{"compound": "amorphous InGaZnO4 (cooled at 270 K/ps)", "system": "Zn atom (bonded to 4 O at 1.92 to 2.26 Å), defect-free, quenched sample 3", "method": "r2SCAN with semicore states", "remark": "such values missed their lab check; a learned potential made the glass", "quadrupole coupling C_Q of ⁶⁷Zn [MHz]": 33.2}
{"compound": "bare Pnma-NiSi(010) (shortest cell edge along b)", "system": "surface Si atom (bonded to 4 Ni and Si, and to Si of the adsorbate; 0.1 Å above the adsorbate-free surface's top heavy atom) beside intact adsorbed SiHCl3, coverage 0.89 per nm²", "method": "r2SCAN on r2SCAN+rVV10 geometries", "remark": "the thin slab distorts; the surface is metastable, as it has a lower form; at best metastable, as a reacted form is lower", "Bader charge of Si (ground state) [e]": 0.40, "Bader charge of Si (with the core hole, counting its charge) [e]": -0.65}
{"compound": "a-In–Ga–Zn–O with cation ratio In:Ga:Zn = 1:3:2", "system": "Zn atom (bonded to 4 O; 3.85 Å from the defect) at an O vacancy (charge +2; the missing O was bonded to 1 In, 1 Ga and 2 Zn; nearest metals In at 2.4 Å, Zn at 2.5 Å, Zn at 2.8 Å, Ga at 3.0 Å and Ga at 3.3 Å)", "method": "DFT (r2SCAN)", "remark": "such values missed their lab check; a learned potential made the glass", "quadrupole coupling C_Q of ⁶⁷Zn [MHz]": 25.9, "field-gradient asymmetry η": 0.34}
{"compound": "amorphous Si3N4 with 4.3 NH2 and 4.3 NH per nm²", "system": "reaction N-H* + MoO2(acac)2 → N-MoO2(acac)* + Hacac (MoO2(acac)2 = bis(acetylacetonato)dioxomolybdenum) at a full inhibitor layer of acetic acid (bound by AcOH + NH2* → C2H3O2* + NH3; 4.3 per nm²), 1.16 nm² cell", "method": "optB88-vdW//r2SCAN+rVV10", "remark": "not checked against measurements; its edge-sharing tetrahedra may be unusually reactive; one patch of a glass that a learned potential made; the slab has a lower form", "reaction energy (from the separated reactants to the adsorbed products) [eV]": -0.22, "reaction energy (from the separated reactants to the separated products) [eV]": -0.10}
{"compound": "Rh(111)/bcc Ta(110) CSL heterointerface containing Cl", "system": "one solute atom per 0.75 nm², matched at 6:5 surface cells, rotated by 19.5°, Ta strained by -0.4% and -2.4%", "method": "DFT (PBEsol)", "remark": "not checked against measurements; an idealized interface, with no sites tried inside the Ta", "segregation energy from a substitutional site in bulk Rh (negative if bound) (most stable site) [eV]": -0.90}
{"compound": "α-cristobalite SiO2(101) with a surface NH2 density of 4.9 nm⁻²", "system": "gain peak (mostly the free N-H stretch of weakly hydrogen-bonded NH2 bonded to Hf and Si) in the infrared difference spectrum (after less before, reacting groups only, field normal to the surface, 20 cm-1 line width) of the step N-H* + Hf(NEtMe)4 → N-Hf(NEtMe)3* + HNEtMe, 1.6 nm² cell", "method": "r2SCAN+rVV10", "remark": "such values missed their lab check in r2SCAN+rVV10; one of several forms of this termination; the product may have lower forms", "harmonic wavenumber [cm-1]": 3447}
{"compound": "Ru(0001) (clean surface)", "system": "(1,3-cyclohexadiene)(p-cymene)ruthenium adsorbed on a full inhibitor layer of bis(dimethylamino)dimethylsilane (bound by SiMe2(NMe2)2 → SiC6H17N2* + ½ H2; 1.9 per nm²), less one molecule per cell,, 1.57 nm² cell", "method": "optB88-vdW//r2SCAN+rVV10", "remark": "not checked against measurements; it binds more strongly between the inhibitors", "molecular adsorption energy (negative if bound) [eV]": -1.59}
{"compound": "PH3 adsorbed on tetragonal MoSi2(110) with mixed Mo/Si termination", "method": "detailed balance with unit sticking on rev-vdW-DF2", "remark": "this method missed its lab check on binding energies", "log10 of the desorption rate constant in s⁻¹ (200 °C)": -0.1, "log10 of the desorption rate constant in s⁻¹ (300 °C)": 2.6, "log10 of the desorption rate constant in s⁻¹ (400 °C)": 4.4}
{"compound": "splitting of Si2H6(ads) into 2 SiH3(ads) fragments over Si-terminated tetragonal WSi2 (112)", "method": "r2SCAN+rVV10//rev-vdW-DF2", "remark": "the same calculation in rev-vdW-DF2 missed its lab check", "activation barrier from the adsorbed reactant [eV]": 0.49, "energy of the transition state relative to the gas-phase reactant [eV]": 0.11}
{"compound": "a-In–Ga–Zn–O with cation ratio In:Ga:Zn = 1:2:1", "system": "In atom (bonded to 6 O at 2.06 to 2.42 Å), defect-free, quenched sample 4", "method": "DFT (r2SCAN)", "remark": "such values missed their lab check, which had only other elements; a learned potential made the glass", "quadrupole coupling C_Q of ¹¹⁵In [MHz]": 205, "field-gradient asymmetry η": 0.40}
{"compound": "gas-phase reaction NbF5(NH3) → NbF5 + NH3", "method": "PBE0-D3(BJ)", "Nb-N distance to the leaving ligand in the reactant [Å]": 2.326, "total Wiberg-Mayer bond order to the leaving ligand": 0.35, "relaxed force constant of the bond that breaks [N/m]": 113, "Bader charge on the leaving ligand in the reactant [e]": 0.14, "electronic dissociation energy to unrelaxed fragments [kJ/mol]": 153}
{"compound": "gas-phase electron–RuFCl2 collision process yielding the RuCl2⁺ fragment ion, a neutral F atom and 2 free electrons", "method": "PBE0-D3(BJ)//ωB97X-D3(BJ)", "remark": "not checked against measurements", "thermochemical threshold energy at 0 K [eV]": 12.92}